Calculated properties

Task: estimate the DFT-PBEsol result for Lu2PN2 (I4/mmm).
Answer: volume 15.2 Å³/atom

Q: What does DFT (r2SCAN) give for FeAgO4 (I-4) ((100)-plane biaxial strain: +1.6%) (remark: doubtful)?
A: The shortest distance from Fe to its first shell of neighbours is 1.640 Å and the longest distance from Fe to its first shell of neighbours is 1.641 Å.

Task: estimate the PET-MAD-S 1.6 (machine-learned potential) result for In3GaAsSb3 (Pm).
Answer: elastic Debye temperature 215.5 K

Q: What does PBEsol+DMFT give for CuSiF6 (P-31c) (same cell size and shape as CuGeF6)?
A: The largest lasting moment of a d shell in the paramagnet is 0.968 μB and the largest instantaneous moment of a d shell is 0.984 μB.